| Formula | System | Theory | Remark | Result |
|---|---|---|---|---|
| β-Si₃N₄(0001) covered with NH₂ (6.0 nm⁻²) and NH (6.0 nm⁻²) | band of the symmetric N-H stretch of NH2 bonded to Si (one mode per cell) at the reacting site after the step Ru(dmbd)(CO)3 → Ru(dmbd)(CO)2* + CO (dmbd = 2,3-dimethylbutadiene), 1.5 nm² cell | PBEsol | such values missed their lab check in r2SCAN+rVV10; the product may have lower forms | vibrational frequency in the harmonic approximation 3391 cm^-1 |
| (101) surface of α-cristobalite SiO₂ with 4.9 Q³ silanols/nm² | band of the Si-O stretch of O bonded to Hf and Si (mixed with the bend of OH bonded to Hf and Si; Hf-O stretch of O bonded to Hf and Si; one mode per cell) at the reacting site before the step O-HfCl(OH)2* + H2O → O-Hf(OH)3* + HCl (earlier: HfCl4 binds at O-H and loses Cl as HCl, then H2O replaces the grafted group's Cl with OH, releasing HCl (twice)), 1.6 nm² cell | r2SCAN+rVV10 | such values missed their lab check in r2SCAN+rVV10 | vibrational frequency in the harmonic approximation 1043 cm^-1; harmonic wavenumber with deuterium substituted for hydrogen 1036 cm^-1 |
| otherwise bare Si(001)-2×1 | gain peak (mostly the Si-H stretch of SiH bonded to two Ge and Si) in the infrared difference spectrum (after less before, reacting groups only, field normal to the surface, 20 cm-1 line width) of the step SiH2* → SiH* + H* (bridging neighbouring atoms of two dimers in one row (Ge and Ge)), 2.4 nm² cell | r2SCAN+rVV10 | the product may have lower forms | vibrational frequency in the harmonic approximation 2083 cm^-1 |
| bare Mo(110) | band of the in-plane vibration of H bonded to three Mo (the lower in wavenumber of 2 such; one mode per cell) at the reacting site before the step OMe* + H* → MeOH (earlier: MeOH dissociates at a bond to H), 1.1 nm² cell | PBEsol | such values missed their lab check in r2SCAN+rVV10 | vibrational frequency in the harmonic approximation 831 cm^-1 |
| amorphous HfO2 with 6.7 OH per nm² | band of the symmetric C-H stretch of CH3 bonded to Si (3 modes per cell) at the reacting site after the step O-H* + SiMe3(NMe2) → O-SiMe3* + HNMe2, 1.2 nm² cell | PBEsol | such values missed their lab check in r2SCAN+rVV10; one small patch, and a learned potential made the glass; the product may have lower forms | intensity-weighted centroid of the harmonic frequencies 2935 cm^-1 |
| sapphire (alumina) | complex of Al-site Hf and a native O interstitial, charge -1, C1 symmetry, local vibrational mode: the highest of 3 | PBEsol at r2SCAN's lattice | its lab check passed, but had no case like this | vibrational wavenumber in the harmonic approximation using a cell with 80 sites and a single k point 965 cm^-1 |
| GaN(10-10), with one NH2 on each top Ga and one H on each top N | band of the antisymmetric deformation of CH3 bonded to Si (6 modes per cell) at the reacting site after the step N-H* + SiMe3(NMe2) → N-SiMe3* + HNMe2, 1.0 nm² cell | rev-vdW-DF2 | the product may have lower forms | intensity-weighted centroid of the harmonic frequencies 1405 cm^-1 |